Simulation summary

Compound & Symmetry & Case & observed & Theory & Remark & Result \\
\hline
BiCu4Pd & F-43m, no. 216 & - & - & DFT-HSE06 & - & minimum optical phonon frequency ω_min at the Γ point (imaginary modes negative) 61.08 cm⁻¹ \\
MnMoV2 & F-43m, no. 216 & - & - & WC & - & calculated bandgap 0.0 eV \\
GaInPSb & Pmn2_1, no. 31 & using the InGaAsSb cell parameters & - & r²SCAN+rVV10+SOC & - & DOS near EF (about ±0.2 eV) 0.015 states/eV per atom \\
AlBeInSe2Te2 & C2, no. 5 & - & - & MACE-MPA-0 (machine-learned potential) & - & vt (polycrystal) 2.125 km s⁻¹; θD^el 231.2 K \\
wolframite-type O4ScTa & - & (010)-plane biaxial strain: +1.5% & - & SevenNet-0 (machine-learned potential) & without LO-TO splitting & maximum zone-center phonon frequency (no LO-TO splitting) 772 cm⁻¹ \\
Al6RhTi & P4/mmm, no. 123 & - & - & DFT-PBEsol & - & B0 127 GPa \\
O4ScV & C2/m, no. 12 & - & - & DFT-PBEsol & - & conduction-band effective mass 1.56 m_0 \\
AlBiGaP & Cc, no. 9 & - & - & DFT-HSE06 & - & average volume per atom 25 Å³/atom \\
Br4HfI2Rb2 & C2/m, no. 12 & - & - & DFT-HSE06 & - & calculated Eg^dir 3.847 eV \\
Ag2I4Te & I4/m, no. 87 & (100)-plane biaxial strain: +1.6% & - & DFT-PBEsol & - & strain-induced change in total energy 1.516 meV/atom; average in-plane stress (tensile positive) 0.425 GPa \\
AlHf2Rh6Sc3 & Immm, no. 71 & (010)-plane biaxial strain: -2.4% & - & AM05 & - & DOS near EF (about ±0.4 eV) 0.578 states/eV per atom \\
C3GeSi4 & P-43m, no. 215 & (001)-plane biaxial strain: -0.8% & - & r²SCAN+D3(BJ) & - & average volume per atom 12 Å³/atom \\
C4HfNbSi2 & P3m1, no. 156 & (0001)-plane biaxial strain: -1.5% & - & MACE-MPA-0 (machine-learned potential) & without LO-TO splitting & maximum zone-center phonon frequency (no LO-TO splitting) 686 cm⁻¹ \\
Co3Cu & I4/mmm, no. 139 & - & - & TM & - & net magnetization 1.3 μB/atom \\
AlLaPd & P-6m2, no. 187 & - & - & BEEF-vdW & - & E_form -0.7 eV per atom \\
S4SnSr2 & P2_1/m, no. 11 & - & S4SnSr2 (orthorhombic): density 3.66 g/cm³ (calculated from larger X-ray cell) & DFT-r2SCAN & - & density ρ 3.671 g/cc; average nearest-neighbor distance ⟨dNN⟩ 2.556 Å; a-axis length 7.000 Å; cell parameter along the b axis 6.948 Å; cell parameter along the c axis 8.243 Å; interaxial angle β in the conventional cell 107.7 deg \\
AlLi2O4Sc & I-42m, no. 121 & - & - & DFT-PBEsol & - & ε(0) 7 \\
Ta8Ir & I4/mmm & - & - & DFT-r2SCAN & without LO-TO splitting & maximum zone-center phonon frequency (no LO-TO splitting) 175 cm⁻¹ \\
S2Se2SnTi & Imm2, no. 44 & - & - & DFT-PBEsol & - & E_form -0.8 eV per atom \\
CN3Nb2W2 & Pmm2, no. 25 & using the V2W2CN3 cell parameters & - & HSE03 & - & DOS near EF (about ±0.2 eV) 0.213 states/eV per atom \\
Ti5NbC2N4 & Amm2 & - & - & DFT-HSE06 & doubtful: it includes the strain energy of another functional's geometry & E_form -1.0 eV per atom \\
CaGePt2Si & I4mm, no. 107 & - & - & SevenNet-l3i5 (machine-learned potential) & without LO-TO splitting & maximum zone-center phonon frequency (no LO-TO splitting) 321 cm⁻¹ \\
Al2LuN3 & Imm2, no. 44 & - & - & PET-OMat-S+D3(BJ) (machine-learned potential) & - & minimum optical phonon frequency ω_min at the Γ point (imaginary modes negative) 175.0 cm⁻¹ \\
PdPtS8Sn2 & P-1, no. 2 & (100)-plane biaxial strain: +2.4% & - & rev-vdW-DF2 & - & average volume per atom 22 Å³/atom \\